| Compound | Symmetry | Case | measured | Theory | Remark | Result |
|---|---|---|---|---|---|---|
| monoclinic C8InNb5Sc4Zr | P2/m, no. 10 | - | - | r2SCAN meta-GGA | - | volume 14.3 Å³ per atom |
| trigonal Mg7Mo12O32Rb2 | P-3m1, no. 164 | - | - | r2SCAN meta-GGA | - | formation energy -2.34 eV per atom |
| CuGeO3 | Pmmn | (001) surface | - | r2SCAN+U+rVV10 | - | ionization energy 7.18 eV |
| monoclinic Ba2Ca2H5RbS4Sr2 | C2/m, no. 12 | - | - | HSE06 hybrid DFT | - | calculated band gap 3.50 eV |
| monoclinic AlAuBe2Hg2Te6 | C2, no. 5 | - | - | r2SCAN+rVV10 | - | formation energy -0.29 eV per atom |
| orthorhombic As2Se5 (arsenic pentaselenide) | Fdd2, no. 43 | (131) surface plane | - | band alignment in G0W0 (on r2SCAN's bands) | from the mean of two faces 0.6 eV apart | ionisation energy by G0W0 6.34 eV; electron affinity by G0W0 at the most stable face 3.57 eV |
| monoclinic CsGaPt2Se6 | P2/m, no. 10 | - | - | r2SCAN+rVV10 | - | shear modulus 9 GPa; Young's modulus 25 GPa |
| monoclinic Au2Nb3Re (001) | P2/m, no. 10 | - | - | r2SCAN meta-GGA | - | adsorption energy of whole H2O in r2SCAN -0.26 eV |
| monoclinic AlAuF8 | C2/m, no. 12 | - | - | r2SCAN+rVV10 | - | formation energy -2.12 eV per atom |
| trigonal Ag2F18Hg2Pd | P-3, no. 147 | - | - | r2SCAN+rVV10 | - | formation energy -1.19 eV per atom |
| triclinic Ca7Fe8LiO48Te8 | P1, no. 1 | - | - | r2SCAN+U | - | bulk modulus 96 GPa |
| tetragonal Ge2HfSbTeZr | P4/nmm, no. 129 | - | - | r2SCAN+rVV10 | - | magnetic moment 0.00 μB per atom |
| hexagonal BeNi2V (20-21) | P6_3/mmc, no. 194 | non-spin-polarized | - | DFT (PBEsol) | - | surface energy 2.66 J/m² |
| monoclinic Al2HfMg2Na6O12Sn | C2, no. 5 | - | - | r2SCAN meta-GGA | - | formation energy -2.59 eV per atom |
| Al2Cr4O9 | P321 | (01-11) surface | - | r2SCAN meta-GGA | may be polar | surface energy 2.10 J/m² |
| hexagonal Hf2HgN2Sc (10-10) | P6_3/mmc, no. 194 | - | - | r2SCAN meta-GGA | - | surface energy 1.67 J/m² |
| Ta | Pm-3n | (110) surface | Ta (bcc, Im-3m): work function = 4.8 eV (single crystal, (110) face, thermionic emission) | r2SCAN+rVV10 | - | work function 4.21 eV |
| In2HfSe3 | C2/m | - | - | r2SCAN+rVV10 | - | bulk modulus 40 GPa |
| rhombohedral NaInO2 (sodium indate) | R-3m, no. 166 | (10-17) surface plane | - | r2SCAN meta-GGA | - | surface energy 0.92 J/m² |
| monoclinic Ca10Cr9NiO40 | C2, no. 5 | - | - | r2SCAN+U | - | volume 13.7 Å³ per atom |
| LuCuI4 | P-3 | - | - | HSE06 hybrid DFT | - | calculated least direct gap 3.17 eV; density 4.99 g/cm³; energy above competing phases 5 meV/atom |
| triclinic Cu5O10Re2 | P-1, no. 2 | - | - | r2SCAN meta-GGA | - | density 5.37 g/cm³; energy above competing phases 72 meV/atom; cohesive energy 4.83 eV/atom; states at Fermi level 0.32 per eV per atom |
| rhombohedral Ir5MoPt3 | R-3m, no. 166 | - | - | DFT (PBEsol) | - | shear modulus 146 GPa; Young's modulus 383 GPa |
| trigonal Ga2O11Zn8 (0001) | P-3m1, no. 164 | - | - | r2SCAN meta-GGA | - | surface energy 0.09 J/m² |
| HgB4O7 | Pmn21 | (110) surface | - | r2SCAN meta-GGA | - | ionization energy 7.26 eV |
| triclinic Ag8AsAtIn8S7Te7 | P1, no. 1 | - | - | HSEsol | - | volume 28.5 Å³ per atom |
| Be24C9N4 | I4/mmm | neutral N vacancy, N-rich | - | r2SCAN meta-GGA | - | formation energy 5.43 eV |
| tetragonal FeGa5 (112) | I4/mcm, no. 140 | - | - | r2SCAN meta-GGA | - | surface energy 0.94 J/m² |
| MgZnSe2 | P-4m2 | (100) surface | - | r2SCAN meta-GGA | - | surface energy 0.47 J/m² |
| G-phase Ge7Ni16Ta6 (100) | - | non-spin-polarized | - | r2SCAN meta-GGA | - | surface energy 2.24 J/m² |
| trigonal Hf2InN3 | P-3m1, no. 164 | - | - | r2SCAN meta-GGA | - | magnetic moment 0.00 μB per atom |
| Gd2YAl3Si2O10N2 | I41/a | - | - | r2SCAN meta-GGA | - | volume 10.9 Å³ per atom |